Computed values

## CH3C(CH)CH3* ⟶ CH3C(C)CH3* + H* at the Al-terminated (110) facet of γ-phase TiAl
r²SCAN+rVV10//rev-vdW-DF2 results
remark: not checked against measurements; the slab's lower magnetic state isn't used
ΔE of reaction with adsorbates at infinite separation: -0.51 eV